Q: What does DFT (PBEsol) give for MgInGa in I-4m2, tetragonal?
A: The theoretical bandgap is 0.00 eV.

Task: estimate the DFT (PBEsol) result for Th2Sb2TeSe in P2_1/m, monoclinic (at 3 GPa).
Answer: mean density of states in a window of roughly ±0.4 eV centred on EF 0.538 states/eV per atom